| formula | method | remark | thermochemical threshold Eth(0 K) [eV] |
|---|---|---|---|
| e + HfCl(OH)3 → OH + HfCl(OH)2+ + 2e (dissociative ionization, gas phase) | CCSD(T)//ωB97X-D3(BJ) | not checked against measurements | 12.62 |
| W⁻ + S channel of DEA to gaseous WS | r2SCAN-D4//ωB97X-D3(BJ) | not checked against measurements; includes a large, rough spin-orbit shift; a ground state's spin is unsure | 4.04 |